ordered HgS<sub>0.4</sub>Te<sub>0.6</sub> (space group R3m, No. 160) by Stillinger-Weber (force field) (remark: without LO-TO splitting) -> highest zone-center phonon 324 cm-1
Ag<sub>2</sub>Pd<sub>4</sub>La (space group I4/mmm, No. 139) by DFT (r2SCAN) -> resistivity at 300 K 20.0 μΩ cm
Fe2Zn2Ge (space group P-3m1) by DFT (r2SCAN) -> formation energy 0.08 eV/atom
Sr<sub>6</sub>As<sub>3</sub>ICl<sub>2</sub> (space group C2/m, No. 12) by DFT (r2SCAN) -> density 3.961 g/cm³, mean distance to the nearest neighbour 3.108 Å, lattice constant a 7.887 Å, lattice constant b 13.66 Å, lattice constant c 7.836 Å, β of the conventional cell 109.6 °
HgCd<sub>3</sub>MgTe<sub>5</sub> (space group R3m, No. 160) by PET-OMat-S+D3(BJ) (machine-learned potential) -> bulk modulus 38 GPa
ordered ZnTe<sub>0.875</sub>S<sub>0.125</sub> (space group P3m1, No. 156) by PET-OMat-S (machine-learned potential) -> transverse speed of sound in a polycrystal 2.080 km/s, elastic Debye temperature 226.6 K
AlYLaMg (space group F-43m, No. 216) by DFT (PBEsol) -> bulk modulus 51 GPa
Ni<sub>5</sub>Co (space group P4/mmm, No. 123), uniaxially strained by +0.8% along [110] by DFT (PBEsol) (remark: without LO-TO splitting) -> highest zone-center phonon 299 cm-1